At the r2SCAN+rVV10 level, Pm-3m TbMg(110) on Cmc21 Si2N2O(110) (remark: this method failed a lab check: work of separation) shows an interfacial work of separation of 2.46 J/m².
According to r2SCAN+rVV10 with HSE06 band edges, SrSn2As2(0001)/polar orthorhombic ZrO2(100) (remark: this method failed a lab check: a barrier's change between two metals on one substrate) has an E_c − E_F at the interface of 1.36 eV and an E_F − E_v at the interface of 4.14 eV.
According to r2SCAN+rVV10, CaO(100) with a TaC(100) overlayer (remark: this method failed a lab check: work of separation) has an interfacial work of separation of 0.801 J/m².
At the r2SCAN+rVV10 with HSE06 band edges level, the PdSe2/PtSe2 vdW heterojunction shows a conduction band offset E_c(PdSe2) − E_c(PtSe2) of 0.371 eV.
According to r2SCAN+rVV10 with HSE06 band edges, VTc(110)/BiF3(100), fit 2 (remark: this method failed a lab check: a barrier's change between two metals on one substrate) has an E_F − E_v at the interface of 4.18 eV.
At the DFT-r2SCAN level, Sc2AlSi2 in No. 127 shows a net magnetization of 0.0 μB per atom.
According to DFT-r2SCAN, Ti6ZnIn in No. 200 has a net magnetization of 0.0 μB per atom.
At the r2SCAN+rVV10 level, Fm-3m Al(100) on I41/amd Mo2N(001) shows an interfacial work of separation of 2.82 J/m², a shortest interfacial contact distance of 2.14 Å and a contact potential difference Φ(Al) − Φ(Mo2N) of 0.627 eV.
According to r2SCAN+rVV10, I222 Ag2BaSnSe4(001) on P63mc CdSe(11-20) has an interfacial work of separation of 0.632 J/m², a shortest interfacial contact distance of 2.70 Å and an interfacial dipole energy of -0.0589 eV.
According to r2SCAN+rVV10, Fm-3m HfC(100) on Amm2 BaTiO3(100) has a shortest interfacial contact distance of 2.03 Å and an interfacial dipole energy of -0.114 eV.
At the r2SCAN+rVV10 with HSE06 band edges level, a CaMg2Bi2(0001)/ZnPtF6(01-12) heterostructure shows a valence band offset E_v(CaMg2Bi2) − E_v(ZnPtF6) of 3.88 eV and a conduction band offset E_c(CaMg2Bi2) − E_c(ZnPtF6) of 0.183 eV.
At the a dielectric-dependent hybrid + SOC level, the CaSnO3/Sr0.5Ba0.5TiO3 interface, strained to Sr0.5Ba0.5TiO3 (001) shows a valence band offset E_v(CaSnO3) − E_v(Sr0.5Ba0.5TiO3) of -1.07 eV, a computed band gap E_g of CaSnO3 of 5.01 eV and a computed band gap E_g of Sr0.5Ba0.5TiO3 of 3.29 eV.
According to DFT-r2SCAN, amorphous Ta0.6Zn0.4O1.9 on GaN (remark: a learned potential made the glass) has a dielectric film density of 6.58 g/cm³ and a high-frequency dielectric constant of the insulator of 3.77.
According to r2SCAN+rVV10, BaO(100) with a HoAs(100) overlayer has a shortest interfacial contact distance of 2.33 Å and an interfacial dipole energy of 3.07 eV.
At the r2SCAN+rVV10 level, CuInSe2(101) with an Al5C3N(0001) overlayer shows an interfacial work of separation of 0.608 J/m², a shortest interfacial contact distance of 1.99 Å and an interfacial dipole energy of -0.834 eV.
At the r2SCAN+rVV10 level, hexagonal MoTe2(0001) with a TaC(100) overlayer (remark: this method failed a lab check: work of separation) shows an interfacial work of separation of 0.816 J/m².